First-principles data

Crystal, Space group, Case, Method, Remark, Substitution energy [eV]
SrMnF6, R-3m, "O substituting for F, 1 in 24", DFT-PBEsol, -, 2.67
trigonal YNiSn, P31m, "As_Sn, substituted fraction x = 1/9", DFT-r2SCAN, -, -0.36
monoclinic Pd4Ag5, C2/m, "Cu_Pd (next to 8 Ag and 4 Pd), substituted fraction x = 1/16", SG4, doubtful: it includes the strain energy of another functional's geometry, 0.09
orthorhombic CuAl2O4, Fddd, "Ni_Cu, substituted fraction x = 1/4", DFT-PBEsol, -, -0.35
tetragonal InGaAsSb, P-4m2, "Se_As (next to 4 Ga), substituted fraction x = 1/8", DFT-r2SCAN, doubtful, 0.04
Te4O9, R-3, "Hf substituting for Te (6-fold site), 1 in 16", DFT-r2SCAN, doubtful: it includes the strain energy of another functional's geometry, -4.78
HfPd2Te6, P-3m1, "Pt substituting for Pd, 1 in 8", PET-MAD-S 1.6 (machine-learned potential), doubtful: it includes the strain energy of another functional's geometry, -0.35
monoclinic In5Al3PSb7, Pm, "Bi_Sb (site 4 of 7), substituted fraction x = 1/14", r2SCAN+SOC, doubtful: it includes the strain energy of another functional's geometry, 0.55
hexagonal Ti4RuAlN2, P-6m2, "Sn_Ru, substituted fraction x = 1/4", DFT-r2SCAN, doubtful, -0.10
hexagonal GaTe, P63/mmc, "S_Te, substituted fraction x = 1/16", r2SCAN+D3(BJ), -, -0.50
orthorhombic Mg2Cd2ZnS5, Imm2, "As_S (site 5 of 5), substituted fraction x = 1/15", DFT-PBEsol, -, 3.03
rhombohedral Pb2O3, R-3, "Sb_Pb (6-fold site), substituted fraction x = 1/16", r2SCAN-L, doubtful: it includes the strain energy of another functional's geometry, -1.29
hexagonal ZnTe, P6422, "Be_Zn, substituted fraction x = 1/12", DFT-r2SCAN, -, 0.50
HgZnTe2, Pmn21, "Se substituting for Te (next to 3 Hg and 1 Zn), 1 in 16", rev-vdW-DF2, doubtful: it includes the strain energy of another functional's geometry, -0.03
orthorhombic Zn2InPN4, Pmn21, "Hg_In, substituted fraction x = 1/4", DFT-PBEsol, -, 3.05
NiAs-type AlP, -, "Co_Al, substituted fraction x = 1/18", DFT-PBEsol, -, 0.64
orthorhombic Ba2SiO4, Pnma, "Na_Ba (20-fold site), substituted fraction x = 1/8", DFT (LDA), doubtful: it includes the strain energy of another functional's geometry, 5.29
monoclinic In7AlP4As4, Cm, "Sb_P (site 2 of 4), substituted fraction x = 1/12", MACE-MPA-0 (machine-learned potential), -, 0.38
tetragonal Bi2O2Te, I4/mmm, "Se_O, substituted fraction x = 1/10", DFT-PBEsol, -, 3.21
orthorhombic CaHfO3, Cmcm, "Na_Ca (4-fold site), substituted fraction x = 1/8", MS-PBEl, doubtful: it includes the strain energy of another functional's geometry, 4.65
triclinic InGa3PSb3, P1, "As_Sb (next to 3 Ga and 1 In), substituted fraction x = 1/12", r2SCAN+D3(BJ)-ATM, doubtful: it includes the strain energy of another functional's geometry, -0.50
silver gallium telluride, I-42d, "Be-on-Ag substitution, 1 out of 8", MACE-MPA-0 (machine-learned potential), -, 0.38
Ba3Pd4Zn4, I-42m, "Au substituting for Zn, 1 in 12", DFT-r2SCAN, -, -0.38
rhombohedral MoAgCl6, R-3, "Ta_Mo, substituted fraction x = 1/4", DFT (LDA), doubtful: it includes the strain energy of another functional's geometry, -2.76